First-principles data

When the band of the bend of OH bonded to two Hf (the 2nd highest in wavenumber of 5 such; one mode per cell) at the reacting site before the step O-HfCl3* + H2O → O-HfCl2(OH)* + HCl (earlier: HfCl4 binds at O-H and loses Cl as HCl) on amorphous HfO₂ with 6.7 OH/nm² (1.2 nm² cell) is calculated with r2SCAN+rVV10 (remark: such values missed their lab check in r2SCAN+rVV10; one small patch, and a learned potential made the glass), the vibrational frequency in the harmonic approximation is 926 1/cm and the harmonic freq. (deuterated, H → D) is 668 1/cm.
When the reaction HCHO* → HCO* + H* on Ru(0001) precovered with 1.9 (Cp) per nm² (1.59 nm² cell) is calculated with harmonic transition-state theory on optB88-vdW//rev-vdW-DF2 (remark: the same calculation in rev-vdW-DF2 missed its lab check on clean surfaces' barriers; any barrier to entering the layer is left out; may be too fast, as any rise to the separated fragments isn't counted; a reactant or product has no intact minimum), the base-10 logarithm of the reaction probability per incident gas molecule at 300 °C, if not blocked by the layer is 0.0.